Compound & Symmetry & Case & Theory & Remark & Result \\
\hline
gas-phase dissociation Ni(MeCp)(OH) → Ni(OH) + MeCp & - & - & ωB97M-V//ωB97X-D3(BJ) & not checked against measurements & dissociation energy at 0 K 3.37 eV \\
an isolated pair of neutral Sr and W atoms & - & lowest electronic state found, relative to the separate atoms & scalar-relativistic ωB97M-V & not checked against measurements & interatomic potential energy U(r) at r = 0.35 Å 9518.4 eV; interatomic potential energy U(r) at r = 0.4 Å 6532.0 eV; interatomic potential energy U(r) at r = 0.45 Å 4603.9 eV; interatomic potential energy U(r) at r = 0.5 Å 3273.3 eV; interatomic potential energy U(r) at r = 0.6 Å 1715.1 eV; interatomic potential energy U(r) at r = 0.7 Å 974.5 eV \\
amorphous Al2O3 with 7.2 OH per nm² & - & reaction [C11H19O2]* + MoO2Cl2 → Cl* + [C11H19O2]MoO2Cl* at a full inhibitor layer of 2,2,6,6-tetramethyl-3,5-heptanedione (enol) (bound by Hthd + OH* → C11H19O2* + H2O; 1.8 per nm²), less one molecule per cell,, 1.11 nm² cell, gas at 10 Pa & transition-state theory on rev-vdW-DF2//r2SCAN+rVV10 & not checked against measurements; in the adsorbed product the ligand only bridges to the surface; one patch of a glass that a learned potential made; the product can fall back, so it assumes a further step that takes 1 s; the slab has a lower form; with estimated vibrations & log₁₀ of the net reaction rate per surface site (s⁻¹) at 250 °C, side reactions ignored -6.0; log₁₀ of the net reaction rate per surface site (s⁻¹) at 400 °C, side reactions ignored -7.2; log₁₀ of the net reaction rate per surface site (s⁻¹) at 550 °C, side reactions ignored -8.4 \\
Rh adatom on Ir(110) & - & - & transition-state theory on PBEsol & the same calculation in r2SCAN+rVV10 missed its lab check on barriers & per-path rate constant for hopping in the direction with the second-lowest barrier at 25 °C 9.4e-16 s⁻¹; per-path rate constant for hopping in the direction with the second-lowest barrier at 100 °C 2.7e-10 s⁻¹; per-path rate constant for hopping in the direction with the second-lowest barrier at 250 °C 0.00044 s⁻¹; per-path rate constant for hopping in the direction with the second-lowest barrier at 400 °C 1.2 s⁻¹ \\
amorphous In-Ga-Zn oxide (In:Ga:Zn = 4:2:3) & - & O atom (bonded to 2 In and 1 Ga at 1.84 to 2.20 Å), defect-free, quenched sample 1 & r2SCAN with semicore states & such values missed their lab check; a learned potential made the glass & ¹⁷O QCC (C_Q) 5.43 MHz \\
substitutional CH on the S site in freestanding single-layer 1T-HfS$_{2}$ & - & - & rev-vdW-DF2 & depends on the cell's size; a carrier spreads over the cell; a lower bound, as the guest's own compounds aren't counted; not checked against measurements & formation energy of the neutral defect under Hf-rich conditions, with C from graphite and H from H$_{2}$ gas 1.27 eV; formation energy of the neutral defect under S-rich conditions, with C from graphite and H from H$_{2}$ gas 3.63 eV \\
cubic zinc telluride & F$\bar{4}$3m & 30-degree Shockley partial, Burgers vector 1/6⟨112⟩, line along ⟨110⟩, glide plane (111), core structure: glide set, unreconstructed, dipole array with cores 20 Å apart & HSE06 on r2SCAN geometries & the same calculation in r2SCAN missed its lab check & relative core energy ΔE$_{core}$ (vs the r2SCAN ground-state core, mean of Te and Zn cores) 0.003 eV/Å \\
adsorbate-free (111) surface of CoSi$_{2}$ with Si/Co/Si as its top three atomic layers & - & S atom (bonded to 3 Si of the surface) of adsorbed atomic S, coverage 0.91 per nm² & PBEsol ΔSCF on r2SCAN+rVV10 geometries & its lab check passed, but had no case like this; a bond of the surface opens & S 2p3/2 core-electron binding energy (CEBE) from E$_{F}$ on a scale anchored to one measured line 161.79 eV \\